Simulation summary

We ran DFT (PBEsol) on a neutral Ga vacancy (site 4 of 6) in Ga6PSb5 (P3m1) (36-atom cell, from the pure elements) (remark: doubtful) and found that its defect formation enthalpy ΔHf is 1.66 eV.